DFT results

bare m-ZrO2(-111) surface, ordered monolayer of the phosphonic acid C11H23O3P (R-PO(OH)2 → RPO3H* + H*, R = undec-10-enyl, H* on a surface anion), molecules packed at 2.25 per nm², 1 to a cell
functional: BEEF-vdW on rev-vdW-DF2 geometries
remark: this kind of calculation missed its lab check; such changes were mostly too negative; protons moved, so the layer isn't quite the equation's product
WF shift vs. uncoated substrate (flat-band vacuum-level step): -0.78 eV

hydroxylated monoclinic HfO2(-111), with 2.3 terminal OH and 2.3 bridging OH per nm², ordered monolayer of the aminosilane C8H21NSi (O-H* + R-SiMe2(NMe2) → O-SiMe2R* + HNMe2, R = butyl), 2.29 molecules per nm², 1 per cell
functional: optB88-vdW on rev-vdW-DF2 geometries
remark: this kind of calculation missed its lab check; such changes were mostly too negative
WF shift vs. uncoated substrate (flat-band vacuum-level step): -0.29 eV

4H-SiC(0001) surface with 1 ML OH (one per outermost Si atom), ordered monolayer of the aminosilane C16H21NSi (O-H* + R-SiMe2(NMe2) → O-SiMe2R* + HNMe2, R = biphenyl-4-yl), molecules packed at 2.04 per nm², 1 to a cell
functional: rev-vdW-DF2
remark: this kind of calculation missed its lab check; on the hexagonally stacked one of this polytype's two terraces; such changes were mostly too negative; the uncoated slab has two close forms, which differ in work function; the reference surface relaxed to a lower form
WF shift vs. uncoated substrate (flat-band vacuum-level step): -0.48 eV

clean (110) facet of NiAl, ordered monolayer of the phosphonic acid C6H7O3P (R-PO(OH)2 → RPO3* + H2, R = phenyl), molecules packed at 4.33 per nm², 2 to a cell
functional: r²SCAN+rVV10 on rev-vdW-DF2 geometries
remark: this kind of calculation missed its lab check; such changes were mostly too negative
ΔΦ: -2.33 eV